compound & space group & case & method & remark & result \\
\hline
a-InGaZnO (In:Ga:Zn = 1:4:1) & - & O atom (bonded to 1 In and 2 Ga; 3.69 Å from the defect) at interstitial H (charge -1; as H on metal; nearest metals Ga at 1.8 Å, In at 1.9 Å, Ga at 2.2 Å, Ga at 3.2 Å and Ga at 3.3 Å) & DFT-r2SCAN & such values missed their lab check; a learned potential made the glass; usually not the lowest form at this charge; includes a lasting rearrangement of the glass & quadrupole coupling C_Q of ¹⁷O 3.95 MHz; field-gradient asymmetry η 0.49 \\
Ge4Se3S & P-1 & Au on Ge's site, an ordered alloy, on the 2i site with 1 S + 2 Se neighbours at a mean 2.53 Å, with the pure elements as reservoirs & rev-vdW-DF2 with HSE06 band edges & not checked against measurements & formation energy with Fermi level in mid gap 1.07 eV; most stable charge with Fermi level in mid gap -1 e \\
a-InGaZnO4 obtained at a quenching rate of 3 K ps⁻¹ & - & Ga atom (bonded to 4 O; 3.92 Å from the defect) at an O vacancy holding two H (charge +2; as one H on metal and a hydroxyl; the missing O was bonded to 2 In and 2 Zn; nearest metals In at 2.1 Å, In at 2.1 Å, Zn at 2.2 Å, Zn at 2.5 Å and Ga at 3.4 Å) & LAK on r2SCAN geometries & such values missed their lab check; a learned potential made the glass & quadrupole coupling C_Q of ⁷¹Ga -14.5 MHz \\
Gd-doped, O-deficient tetragonal HfO2 (P42/nmc) with Gd on 6.25% of cation sites and compensating vacancies on 1.56% of O sites & - & epitaxially strained to the (001) plane of the polar phase at +2% biaxial strain, in its own lowest-energy orientation, single Hf30Gd2O63 SQS & DFT-r2SCAN & the same calculation in r2SCAN+rVV10 missed its lab check; the tetragonal cell is distorted, and is tetragonal only on average & energy relative to the polar Pca21 film 6.2 meV per formula unit \\
Cl_O in amorphous Ga-Zn oxide (Ga:Zn = 5:1) & - & at an O site with original Ga–O bond lengths of 1.86, 1.86 and 1.95 Å & HISS & a learned potential made the glass; not checked against measurements; one site in one model; one of its charges may have a lower form; the ion has left its site, so it's more like an interstitial near a neutral vacancy; includes a lasting rearrangement of the glass & transition level below conduction band (+1/-1) 0.25 eV \\
Ca-Hf co-doped wurtzite GaN with 8.33% Ca and 8.33% Hf on the cation sites & - & (0001) film, 0% biaxial strain, Ga40Ca4Hf4N48 SQS cell, homogeneous polarization switching via the h-BN-like structure & DFT (LDA) & not checked against measurements & switching barrier 433.1 meV per formula unit; energy of the reversed state relative to the start, with the dopants left in place 12.9 meV per formula unit; spontaneous polarization (half the charge switched along c) 125.8 μC/cm² \\
the gas-phase oxygen transfer NiCl2 + N2O → NiOCl2 + N2 & - & - & PW6B95-D3(BJ)//ωB97X-D3(BJ) & the same calculation in ωB97M-V missed its lab check on transition metals' reaction enthalpies & reaction enthalpy at 298 K 88.4 kJ/mol \\
stepped Pt(100) surface with a single Hf adatom at a close-packed step & - & - & DFT-PBEsol & the same calculation in r2SCAN+rVV10 missed its lab check on barriers; the adatom is metastable, as it's lower once it enters or rearranges the surface & hopping barrier on the upper terrace 1.588 eV; hopping barrier along the step's foot 0.885 eV; barrier for descending the step by a hop, from its upper edge 1.950 eV; Ehrlich-Schwoebel barrier by a hop (descent saddle less terrace saddle) 0.664 eV; barrier for descending the step by exchange, from its upper edge 0.574 eV; Ehrlich-Schwoebel barrier by exchange (descent saddle less terrace saddle) -0.712 eV \\
bare Ir(111) & - & ordered monolayer of the phosphonic acid C18H39O3P (R-PO(OH)2 → RPO3H* + ½ H2, R = octadecyl), 4.49 molecules per nm², 2 per cell & BEEF-vdW on rev-vdW-DF2 geometries & not checked against measurements & work function of the uncoated surface 5.72 eV \\
trigonal Ta2N & P-31m & Cd substitutional on N (Cd_N), most stable of the symmetry-inequivalent sites & optB86b-vdW on r2SCAN geometries & not checked against measurements & solution energy (against bulk Cd and N2) 10.28 eV \\
the gas-phase abstraction RhCl3 + GeH3 → RhCl2 + GeH3Cl & - & - & ωB97M-V//ωB97X-D3(BJ) & - & Eckart tunneling factor at the highest transition state (100 °C, doublet path) 1; Eckart tunneling factor at the highest transition state (200 °C, doublet path) 1; Eckart tunneling factor at the highest transition state (300 °C, doublet path) 1; Eckart tunneling factor at the highest transition state (400 °C, doublet path) 1 \\
cubic HfC & Fm-3m & dissolved Li, element-rich limits at μi = μi(pure element) or where a vacancy formation energy reaches zero, other compounds neglected & RPBE on r2SCAN geometries & the same calculation in r2SCAN missed its lab check & equilibrium activation energy of diffusion by Hf vacancies, from its most stable site (Hf-rich) 10.99 eV; equilibrium activation energy of diffusion by Hf vacancies, from its most stable site (C-rich) 8.75 eV \\